First-principles data

## Gd (R-3m)
DFT (r2SCAN) results
volume-normalised absorption cross-section of a small spherical particle in water over 400–700 nm: 20 μm²/μm³
volume-normalised absorption cross-section of a small spherical particle in water over 700–1350 nm: 5.8 μm²/μm³